Calculated properties

| crystal | system | method | remark | result |
|---|---|---|---|---|
| amorphous HfO2 surface at a coverage of 6.7 OH per nm² | surface Hf atom (bonded to 6 O, and to O of the adsorbate; 3.2 Å below the adsorbate-free surface's top heavy atom) beside intact adsorbed acetic acid, surface coverage 0.84 nm⁻² | PBEsol ΔSCF on r2SCAN+rVV10 geometries | its lab check passed, but had no case like this; one small patch, and a learned potential made the glass; less sure for a transition metal in a compound | Hf 4f7/2 chemical shift referenced to the substrate's own Hf 4f7/2 line 0.36 eV |
| oxygen vacancy with 2 incorporated chlorine atoms near the interface of amorphous SiO2 on amorphous InGaZnO4 | 0.8 Å from interface 1 on the amorphous InGaZnO4 side | HISS | one site in one model; includes a wider rearrangement of the stack; its depth differs with its charge; the same calculation in HSE06 missed its lab check | (+2/0) charge transition level above the VBM of amorphous InGaZnO4 1.58 eV |
| rutile magnesium fluoride | iron substituting for magnesium (Fe_Mg) | DFT-r2SCAN | - | shortest Fe–F separation, defect charge -1 2.11 Å; off-center displacement of Fe (charge state -1) 0.00 Å |
| H/Ge(110) surface, H-covered everywhere but the reaction site | reaction SiH2CH3* → SiH* + CH4(g) (elimination from an adsorbed fragment; the group's CH3 leaves with one of its own H atoms) at two bonded surface atoms (Ge-SiH2CH3 and Ge-H), 1.36 nm² supercell | ωB97M-V//r2SCAN+rVV10 | not checked against measurements | reaction energy ΔE_r to the isolated products 2.01 eV; reaction energy, final state = products on the surface before desorption 1.85 eV; energy required to desorb the gaseous product 0.16 eV |